{"formula": "MnP-type NiSi", "sg": "Pnma", "case": "Au migration by the vacancy mechanism, path: the lowest for long-range travel along one line, on Ni's site, paired with a vacancy of Ni", "xc": "PBEsol", "remark": "not checked against measurements", "activation energy for migration [eV]": 2.52}
{"formula": "hcp Ru", "sg": "P63/mmc", "case": "Mo migration by the vacancy mechanism, path: the lowest for long-range travel, on Ru's site, paired with a vacancy of Ru", "xc": "r²SCAN", "activation energy for migration [eV]": 2.40}